Computed values

| Compound | Symmetry | System | Method | Remark | Result | experiment |
|---|---|---|---|---|---|---|
| tetragonal HfAuAg | No. 107 | - | HSE | - | calculated E_gap 0.0 eV | - |
| monoclinic EuCu2Sn2 | No. 12 | - | GGA-PBEsol | - | ΔEf -0.4 eV per atom | - |
| tetragonal ScRhPt2 | No. 123 | - | optB88-vdW | - | stiffness matrix element C13 153.2 GPa; stiffness matrix element C33 300.8 GPa; stiffness matrix element C44 125.0 GPa; ν_VRH 0.286; longitudinal sound velocity vl (polycrystalline) 4.865 km/s; vt (polycrystal) 2.662 km/s | - |
| orthorhombic ordered Mg0.75Zn0.25O | No. 65 | - | AM05 | - | ΔEf -2.4 eV per atom | - |
| monoclinic NaLi3Cl2I2 | No. 5 | - | r²SCAN | - | static k value 5 | - |
| rhombohedral MgInAlO4 | No. 160 | - | PET-MAD-S 1.6+D3(BJ) (machine-learned potential) | - | VRH shear modulus G 73.28 GPa; VRH Young's modulus 192.9 GPa; stiffness matrix element C11 271.2 GPa; stiffness matrix element C12 141.3 GPa; stiffness matrix element C13 115.8 GPa; stiffness matrix element C33 284.6 GPa | - |
| tetragonal Zr3TaV4Ge4 | No. 107 | - | rev-vdW-DF2 | - | atomic volume 17 A^3/atom | - |
| orthorhombic Cu3NbS2Te2 | No. 35 | - | r²SCAN | - | crystallographic density Dx 5.330 g/cc; average nearest-neighbour interatomic distance 2.396 Å; a-axis length 7.958 Å; b 8.290 Å; c 5.695 Å; average of the 2 shortest interatomic distances from the Nb site 2.310 Å | - |
| tetragonal CoNiZn2 | No. 123 | - | GGA-PBEsol | - | stiffness matrix element C13 163.4 GPa; stiffness matrix element C33 215.3 GPa; stiffness matrix element C44 135.9 GPa; free-carrier plasma energy averaged over all directions 4.326 eV; Drude plasma frequency for light polarized in the basal plane 4.484 eV; intraband plasma energy for polarisation parallel to the c axis 3.992 eV | - |
| tetragonal Au2AlGaS4 | No. 82 | - | AM05 | - | CBM effective mass 0.09 m_e | - |
| Ga2PN | P4/mmm | +2.4% biaxial strain in the (001) plane, other dimensions held | HSE | without LO-TO splitting | highest optical phonon frequency at Γ 385 cm-1 | - |
| tetragonal Na2GeMoN4 | No. 82 | +1.6% uniaxial strain parallel to [001] | BLYP | - | calculated E_gap 1.7 eV | - |
| tetragonal Al3BN2P2 | No. 115 | - | GGA-PBEsol | - | incompressibility 151 GPa | - |
| trigonal WSSe | No. 164 | biaxially strained by -0.8% in the (0001) plane | r²SCAN+D3(BJ) | - | a-axis length 3.207 Å; c 12.78 Å; crystallographic density Dx 8.601 g/cc; average nearest-neighbour interatomic distance 2.444 Å; d_min(W–first shell) 2.406 Å; maximum distance from W to its first-shell neighbors 2.520 Å | - |
| zinc-blende AlAs | - | (111) in-plane biaxial strain of +1%, no out-of-plane cell relaxation | LDA | - | calculated E_gap 1.4 eV | unstrained AlAs (cubic, F-43m): band gap 2.16 eV (indirect) |
| rhombohedral MnCo4Ga3 | No. 166 | - | r²SCAN+rVV10 | - | atomic volume 12 A^3/atom | - |